Simulation summary

Task: estimate the optB88-vdW//rev-vdW-DF2 result for N2O adsorbed on the Ru(0001) surface precovered with 4.9 × 10^14 C2H5/cm² (cell cross-section 1.02 nm^2) (remark: the same calculation in rev-vdW-DF2 missed its lab check on clean surfaces; the layer has a lower arrangement that the search missed; the search may have missed a lower arrangement of the layer).
Answer: adsorption energy E_ads (negative = bound) -1.27 eV

Q: What does ωB97M-V//r2SCAN+rVV10 give for Mo(CO)6 adsorbed on hydroxylated monoclinic HfO2(001), with 7.6 bridging OH per nm² (coverage 0.95 per nm², intact) (remark: not checked against measurements)?
A: The adsorption energy (negative if bound) is -0.79 eV.